strontium gallate (Pnma, No. 62) / r2SCAN meta-GGA / compression modulus: 174 GPa
Ti3InN (Cmcm), (130) surface / r2SCAN meta-GGA / work function φ: 3.92 eV